Calculated properties

| formula | symmetry | system | functional | calculated gap between filled and empty levels [eV] |
|---|---|---|---|---|
| Mo2SSe2Te | R3m | As substituting for Se (site 2 of 2), 1 in 8 | HSE | 0.000 |